DFT results

Crystal; Symmetry; Functional; Theoretical band gap [eV]
LiAgI2; P-4m2; DD-RSH-CAM with spin-orbit coupling; 4.49